DFT results

We ran PET-OMat-S (machine-learned potential) on W2MoSi2 (P4/mbm) and found that its enthalpy of formation is -0.05 eV per atom.
We ran DFT (LDA) on In2STe2 (No. 10) and found that its enthalpy of formation is -0.41 eV per atom.
We ran DFT-HSE06 on InGaAs2 (P3m1) and found that its enthalpy of formation is -0.38 eV per atom.
We ran DFT (LDA) on Al2TiTa2W3 (No. 6) (remark: doubtful: it includes the strain energy of another functional's geometry) and found that its enthalpy of formation is -0.12 eV per atom.
We ran DFT-HSE06 on Sn5ZnSe3Te3 (P3m1) (remark: doubtful: it includes the strain energy of another functional's geometry) and found that its enthalpy of formation is -0.20 eV per atom.
We ran DFT-PBEsol on CrTl (Fd-3m) and found that its enthalpy of formation is 0.81 eV per atom.
We ran DFT (LDA) on InTe2 (P-3m1) (remark: doubtful: it includes the strain energy of another functional's geometry) and found that its enthalpy of formation is -0.12 eV per atom.
When Nb2V2C3 (No. 12) is calculated with DFT-PBEsol, the enthalpy of formation is -0.60 eV per atom.
When AuTa (No. 123) is calculated with OFR2, the enthalpy of formation is -0.05 eV per atom.
When CuMn5Pt6 (No. 12) is calculated with DFT-PBEsol (remark: not the ground state), the enthalpy of formation is -0.14 eV per atom.
When Ti2CrRuN4 (P-6m2) is calculated with DFT-PBEsol, the enthalpy of formation is -0.80 eV per atom.
When Hf2ScN3 (No. 164) is calculated with RPA@r2SCAN, the enthalpy of formation is -1.92 eV per atom.